Simulation summary

At the r²SCAN level, La2CuAsS5 (Ima2) (remark: doubtful) shows a directional harmonic mean hole mass ⟨1/mh*⟩⁻¹ of 1.146 m0.

According to mBJ, LiScAuIn (F-43m) has an electron band mass of 0.71 m0.

According to HSE06, PtSiS (Pca21) (remark: doubtful: it includes the strain energy of another functional's geometry) has a ΔEf of -0.87 eV atom⁻¹.

At the vdW-DF2 level, SrPdH4 (Immm) (remark: without LO-TO splitting) shows a top zone-centre optical mode of 1831 cm-1.